r2SCAN meta-GGA gives Pd8Pb3Si (P-6m2, #187) a unit cell dimension a of 4.526 Å, a c of 11.72 Å, a crystal density of 11.98 g cm⁻³, a mean nearest-neighbor separation of 2.628 Å, a distance from lead to the closest atom in its first coordination shell of 2.613 Å and a maximum first-shell Pb–neighbour separation r_max of 3.107 Å. DFT-LDA predicts that GeSi2O6 (C2) (+0.8% uniaxial strain along [100]) has an E_strain of 0.148 meV atom⁻¹ and a σ_uniaxial (tensile > 0) of 0.498 GPa.